Computed values

formula; system; functional; remark; oxygen-17 quadrupolar coupling C_Q [MHz]; asymmetry parameter η of the electric field gradient tensor
melt-quenched amorphous InGaZnO4 (quench rate 270 K/ps); "O atom (bonded to 1 In and 3 Zn; to 1 In, 1 Ga and 2 Zn without the defect; 2.66 Å from the defect) at interstitial H (charge -1; as H on metal; nearest metals Ga at 1.6 Å, Zn at 2.5 Å, Zn at 2.8 Å, Ga at 3.1 Å and Ga at 3.2 Å)"; DFT (r2SCAN); "such values missed their lab check; a learned potential made the glass; usually not the lowest form at this charge"; 1.72; 0.76